Computed values

HfO₈W₂ in P3̄m1 by rev-vdW-DF2 -> electron band mass 0.83 mₑ
HfZr2S5Te in P1, P1 order with 56% unlike pairs by r2SCAN+D3(BJ) -> relative energy taking the P1 atomic ordering with 67% unlike-species pairs as zero 0.087 meV per atom